| Compound | Symmetry | Case | Theory | Lattice constant c [Å] | Density [g/cm³] | Mean distance to the nearest neighbour [Å] | Shortest distance from Au to its first shell of neighbours [Å] | Longest distance from Au to its first shell of neighbours [Å] | Mean transverse strain [%] |
|---|---|---|---|---|---|---|---|---|---|
| Au2InSb | #123 | +1% uniaxial strain along [100] | DFT-r2SCAN | 5.720 | 11.36 | 2.839 | 2.839 | 2.860 | -0.424 |